First-principles data

| crystal | symmetry | functional | mean Y-site bond distance (CN = 6) [Å] |
|---|---|---|---|
| Sc2YAl2N5 | C2/m | DFT-PBE | 2.337 |
| Ga1 In1 N6 Sc2 Y2 | C2, no. 5 | DFT-PBEsol | 2.354 |
| N3 Sc2 Y1 | C2/m, no. 12 | DFT-PBE | 2.368 |
| YInAl2O6 | Cm | DFT-PBEsol | 2.241 |
| N7 Sc5 Y2 | C2/m, no. 12 | DFT-PBEsol | 2.346 |
| In2 N4 Sc1 Y1 | C2/m, no. 12 | DFT-r2SCAN | 2.367 |
| M'-YTaO4 | P2/c | DFT-PBE | 2.327 |
| YLuSi2O7 | C2 | DFT-r2SCAN | 2.276 |
| Ga2 N5 Y3 | C2/m, no. 12 | DFT-PBEsol | 2.383 |
| Al1 N7 Sc3 Y3 | Cm, no. 8 | DFT-r2SCAN | 2.384 |
| ScInYN3 | C2/m | DFT (LDA) | 2.336 |
| N7 Sc4 Y3 | Cm, no. 8 | DFT-PBEsol | 2.358 |
| Al1 N3 Y2 | C2/m, no. 12 | DFT-r2SCAN | 2.381 |
| In1 N2 Y1 | C2/m, no. 12 | DFT-PBEsol | 2.387 |